When Ag2HgS4Sn (Ama2, #40) is calculated with PBE0, the calculated band gap is 1.3 eV. Measurements on Ag2HgS4Sn (orthorhombic) find a band gap of 1.45 eV (77 K). We ran DD-RSH-CAM on Cs2Li2Se4Zr (C222, #21) and found that its calculated band gap is 4.4 eV. When FeRuGa (Amm2) is calculated with PBEsol+DMFT, the calculated band gap is 0.0 eV. When C7H4BrNO (P21) is calculated with DFT (LDA), the calculated band gap is 2.6 eV.